| compound | symmetry | system | method | remark | result |
|---|---|---|---|---|---|
| L10 MnGa | P4/mmm | at 3 GPa | GGA-PBEsol | - | electronic density of states near the Fermi level (within about 0.2 eV) 0.463 states/eV per atom; mean Fermi velocity ⟨vF⟩ 5.227 10⁵ m/s; spin polarization near the Fermi level -26.34 %; largest on-site spin moment 2.392 μ_B |
| BaPd2P2 | #139 | started as C2/m | rev-vdW-DF2 | doubtful | electronic density of states near the Fermi level (within about 0.2 eV) 0.449 states/eV per atom |
| TaNb3C4 | Pmmm | on the lattice of TaNb3N4 | GGA-PBE | - | electronic density of states near the Fermi level (within about 0.2 eV) 0.331 states/eV per atom |
| FeCoPtNi | #47 | -1.6% uniaxial strain along [001] | GGA-PBEsol | - | electronic density of states near the Fermi level (within about 0.2 eV) 0.736 states/eV per atom; spin polarization near the Fermi level -48.15 %; largest on-site spin moment 2.881 μ_B; strain-induced change in total energy 2.497 meV/atom |
| Sr2Hg4TlIn | #166 | - | LAK | - | electronic density of states near the Fermi level (within about 0.2 eV) 0.469 states/eV per atom |
| GaP | #187 | - | r²SCAN | - | electronic density of states near the Fermi level (within about 0.2 eV) 0.338 states/eV per atom; mean Fermi velocity ⟨vF⟩ 11.33 10⁵ m/s |
| SbVC2 | #186 | - | GGA-PBEsol | - | electronic density of states near the Fermi level (within about 0.2 eV) 0.562 states/eV per atom |
| Ta3Ag | #221 | - | GGA-PBEsol | - | electronic density of states near the Fermi level (within about 0.2 eV) 1.157 states/eV per atom; mean Fermi velocity ⟨vF⟩ 3.788 10⁵ m/s |
| orthorhombic Ag3Sn | - | +0.8% biaxial strain in the (010) plane | GGA-PBEsol | - | electronic density of states near the Fermi level (within about 0.2 eV) 0.281 states/eV per atom |
| NbTiCoSi2 | #119 | - | GGA-PBE | - | electronic density of states near the Fermi level (within about 0.2 eV) 0.980 states/eV per atom; spin polarization near the Fermi level 8.12 %; largest on-site spin moment 0.874 μ_B |
| HfTa2ZrSi4 | #25 | +3% biaxial strain in the (001) plane | LDA | - | electronic density of states near the Fermi level (within about 0.2 eV) 0.407 states/eV per atom; strain-induced change in total energy 20.78 meV/atom; mean in-plane stress (negative in compression) 6.782 GPa |
| WSnSe4 | #156 | - | optB88-vdW | - | electronic density of states near the Fermi level (within about 0.2 eV) 0.312 states/eV per atom |
| CdIn2SnO6 | #187 | on the lattice of CdIn2GeO6 | optB88-vdW | - | electronic density of states near the Fermi level (within about 0.2 eV) 0.103 states/eV per atom |
| SrCuOSe | #63 | - | r²SCAN+rVV10 | - | electronic density of states near the Fermi level (within about 0.2 eV) 0.216 states/eV per atom |
| Ta2NbN3 | P-6m2 | +1.6% uniaxial strain along [1-100] | GGA-PBE | - | electronic density of states near the Fermi level (within about 0.2 eV) 0.054 states/eV per atom; strain-induced change in total energy 4.615 meV/atom; uniaxial normal stress (compression negative) 8.369 GPa |
| CoCuAl2 | #123 | - | GGA-PBEsol | - | electronic density of states near the Fermi level (within about 0.2 eV) 0.484 states/eV per atom; mean Fermi velocity ⟨vF⟩ 4.419 10⁵ m/s |